DFT results

When Br6CrRh (C2) (calculated at 300 K) is calculated with r2SCAN+U+rVV10, the cubic-to-harmonic force ratio in percent at classical thermal displacements is 17, the percent of heat-carrying phonon scattering due to four-phonon processes is 7 and the tunnelling contribution as a percentage of thermal conductivity is 1.
We ran r2SCAN+rVV10 on CsS4TlY2 (P-6m2) (calculated at 600 K) and found that its cubic-to-harmonic force ratio in percent at classical thermal displacements is 27, its percent of heat-carrying phonon scattering due to four-phonon processes is 21 and its tunnelling contribution as a percentage of thermal conductivity is 9.
We ran r2SCAN on tetragonal F4LiY (calculated at 600 K) and found that its cubic-to-harmonic force ratio in percent at classical thermal displacements is 27, its percent of heat-carrying phonon scattering due to four-phonon processes is 14 and its tunnelling contribution as a percentage of thermal conductivity is 23.
We ran r2SCAN+U on CoF6Sn (R-3) (calculated at 300 K) and found that its cubic-to-harmonic force ratio in percent at classical thermal displacements is 19, its percent of heat-carrying phonon scattering due to four-phonon processes is 14 and its tunnelling contribution as a percentage of thermal conductivity is 6.